{"compound": "beta-Ga2O3", "space_group": "#12", "system": "Li–Ca complex (Li_Ga–Ca_Ga), charge -2, spin 1/2, on the Ga site with 4 O at a mean 1.84 Å and the Ga site with 6 O at a mean 2.00 Å, about C1 symmetry, nucleus: Ga with 6 O at 1.84 to 2.12 Å, 4.14 Å from the atom with the most spin", "method": "hybrid DFT (HSE06)", "remark": "the isotropic part lacks core polarization", "smallest-magnitude principal value of the ⁶⁹Ga hyperfine tensor [MHz]": -5.56, "intermediate-magnitude principal value of the ⁶⁹Ga hyperfine tensor [MHz]": -6.92, "⁶⁹Ga principal hyperfine coupling constant (largest in magnitude) [MHz]": -7.44}
{"compound": "wurtzite GaN", "space_group": "P63mc", "system": "As on N's site next to Ca on Ga's site, charge +2, spin 1/2, about C1 symmetry, nucleus: Ga with 3 N at 1.88 to 1.89 Å, 2.79 Å from the atom with the most spin", "method": "hybrid DFT (HSE06)", "remark": "the isotropic part lacks core polarization", "smallest-magnitude principal value of the ⁶⁹Ga hyperfine tensor [MHz]": -2.70, "intermediate-magnitude principal value of the ⁶⁹Ga hyperfine tensor [MHz]": -20.2, "⁶⁹Ga principal hyperfine coupling constant (largest in magnitude) [MHz]": -20.4}